{"formula": "a free-standing (001) film of 6 cation layers cut from monoclinic (P21/c) ZrO2", "case": "with 4 H2O taken up on each face per 27 Å² cell", "xc": "PBEsol on r2SCAN+rVV10 geometries", "remark": "not checked against measurements", "energy relative to the bulk monoclinic (P21/c) phase and free H2O at 0 K [meV per cation]": -295.9}
{"formula": "a free-standing (100) film of 8 cation layers cut from tetragonal (P42/nmc) HfO2", "case": "indexed on a 3.6 × 3.6 × 5.2 Å cell, with 5 H2O taken up on each face per 37 Å² cell", "xc": "one-shot HSE06 on r2SCAN+rVV10 orbitals and geometries", "remark": "not checked against measurements; it may have no barrier to the lower form; only metastable", "energy relative to the bulk monoclinic (P21/c) phase and free H2O at 0 K [meV per cation]": -27.2}
{"formula": "a free-standing (111) film of 5 cation layers cut from non-polar orthorhombic (Pbcn) Hf0.5Zr0.5O2", "case": "indexed on a 4.9 × 5.7 × 5.2 Å cell, Hf and Zr in alternate planes, with 2 H2O taken up on each face per 48 Å² cell", "xc": "PBEsol on r2SCAN+rVV10 geometries", "remark": "not checked against measurements", "energy relative to the bulk monoclinic (P21/c) phase and free H2O at 0 K [meV per cation]": 192.0, "energy of the crystal that it was cut from relative to the bulk monoclinic (P21/c) phase [meV per cation]": 146.2}